Calculated properties

Sr$_2$Fe$_2$OS$_2$F$_2$ in I4/mmm by r²SCAN → net spin moment 0.00 μB/atom
SmMg₃Tl₂ in C2/m, no. 12 by r²SCAN (remark: 4f moments left out) → net spin moment 0.00 μB/atom
K$_3$OsN$_3$ in Cmcm by r²SCAN → net spin moment 0.00 μB/atom
Pb$_6$Nb$_2$S$_{11}$ in P$\bar{3}$ by r²SCAN → net spin moment 0.00 μB/atom
Np$_2$In$_5$Sn in P4/mmm by r²SCAN → net spin moment 0.00 μB/atom
calcium hafnate (CaHfO$_3$) in Cmcm by r²SCAN → net spin moment 0.00 μB/atom
K$_2$LiScF$_6$ in P$\bar{3}$m1 by HSE06 → net spin moment 0.00 μB/atom
Zr2NF2 in P-3m1 by r2SCAN+rVV10 → net spin moment 0.00 μB/atom
Ba$_2$Al$_3$Si in P$\bar{6}$m2 by r²SCAN → net spin moment 0.00 μB/atom
LaTaO4 in C2/c by r²SCAN → net spin moment 0.00 μB/atom
Ag$_6$V$_2$F$_9$ in P$\bar{1}$ by r2SCAN+U (remark: the magnetic order is undecided) → net spin moment 0.23 μB/atom
Hg2TaAsO6 in P312 by r²SCAN → net spin moment 0.00 μB/atom
LiCuFeF$_6$ in P4$_2$nm by r2SCAN+U → net spin moment 0.00 μB/atom
Zr$_2$NiBe$_3$ in P6/mmm by r²SCAN → net spin moment 0.00 μB/atom
HfNiSi$_3$ in Cmmm by r²SCAN → net spin moment 0.00 μB/atom
USb$_2$O$_6$ in C2/m by r²SCAN → net spin moment 0.00 μB/atom
CuAlF5 in P2/m by r²SCAN → net spin moment 0.00 μB/atom
lead metatantalate (PbTa$_2$O$_6$) in R3m by r²SCAN → net spin moment 0.00 μB/atom
gadolinium gallium garnet (Gd$_3$Ga$_5$O$_{12}$) by r²SCAN (remark: the magnetic order is undecided) → net spin moment 0.00 μB/atom
Fe2SbSe4Br in I4/m by r2SCAN+rVV10 → net spin moment 0.00 μB/atom
LiMoN2 in R3m by r²SCAN → net spin moment 0.08 μB/atom
Mg$_2$V$_2$O$_5$ in C2/m by r2SCAN+rVV10 → net spin moment 0.00 μB/atom
NaGd(SO$_4$)$_2$·H$_2$O in P3$_2$21 by r2SCAN+rVV10 (remark: the magnetic order is undecided) → net spin moment 0.47 μB/atom
cubic SrZrO3 in Pm-3m by r²SCAN → net spin moment 0.00 μB/atom
La2PtO4 in I4/mmm by HSE06 → net spin moment 0.00 μB/atom
Re$_6$Co$_6$Be in R$\bar{3}$m by r²SCAN → net spin moment 0.83 μB/atom
LiV$_3$O$_2$N$_2$ in P6$_3$/mmc by r²SCAN → net spin moment 0.00 μB/atom
CsKTl$_2$Cl$_4$ in I4/mmm by r²SCAN → net spin moment 0.00 μB/atom
NbWSi in Pnma by PBE → net spin moment 0.00 μB/atom
TlAuF$_4$ in I4/mcm by r²SCAN → net spin moment 0.00 μB/atom
LuScF6 in Fm-3m by r2SCAN0 → net spin moment 0.00 μB/atom
AgAl3Te5 in P1 by r²SCAN → net spin moment 0.00 μB/atom